{"formula": "Zr₅GaSn₃", "sg": "P6₃/mcm", "xc": "r2SCAN", "density [g/cm³]": 7.59, "energy above competing phases [meV/atom]": -62, "cohesive energy [eV/atom]": 5.29, "states at Fermi level [per eV per atom]": 0.62}